DFT results

| Crystal | Space group | Theory | Calculated energy band gap [eV] | measured |
|---|---|---|---|---|
| ZnTe | F-43m | HSE06@PBE | 1.90 | band gap 2.25 eV (sphalerite, at Γ) |